HSE06 gives Pt on Zn's site in Zn2SnO4 in P4122 (on the 4a site with 6 O neighbours at a mean 2.13 Å) (remark: this charge state isn't settled) a nearest-neighbour Pt–O distance, charge state +2 of 2.00 Å, a Δr(Pt) from the lattice site, q = +2 of 0.12 Å, a nearest-neighbour Pt–O distance, charge state +1 of 2.03 Å, a Δr(Pt) from the lattice site, q = +1 of 0.11 Å, a nearest-neighbour Pt–O distance, charge state 0 of 2.04 Å and a Δr(Pt) from the lattice site, q = 0 of 0.13 Å.
DD-RSH-CAM gives a platinum substitutional on strontium (Pt$_\text{Sr}$) in Aurivillius-phase SrBi$_2$Ta$_2$O$_9$ in Cmc2$_1$ (remark: this charge state isn't settled) a nearest-neighbour Pt–O distance, charge state +4 of 1.96 Å and a Δr(Pt) from the lattice site, q = +4 of 1.01 Å.